Simulation summary

[DFT (PBE)] BaTcSi [P4/nmm]: net magnetization = 0.00 μB per atom
[DFT (r2SCAN)] EuAuGe [P-6m2]: net magnetization = 0.00 μB per atom
[DFT (r2SCAN)] HfOsGe [Ima2]: net magnetization = 0.00 μB per atom
[r²SCAN+rVV10] orthorhombic lanthanum ferrite [Pnma]: net magnetization = 0.00 μB per atom; vs lab value: saturation moment per atom 0.0088 μB (orthorhombic perovskite, single crystal, in a saturating field, weak ferromagnetic moment of canted antiferromagnet, bulk)
[DFT (r2SCAN)] MgW3H2 [C2/m]: net magnetization = 0.00 μB per atom
[DFT (r2SCAN)] rock salt barium oxide [Fm-3m]: net magnetization = 0.00 μB per atom
[DFT (r2SCAN)] NiTi3Te6 [P-31c]: net magnetization = 0.02 μB per atom
[r²SCAN+D4] SbBr4Cl [Pmmn]: net magnetization = 0.00 μB per atom